Simulation summary

optB88-vdW gives Hf3N5Ti2 (R-3m) (+1% [11-20] uniaxial strain) a density of states within about 0.2 eV of the Fermi level of 0.410 states/eV per atom.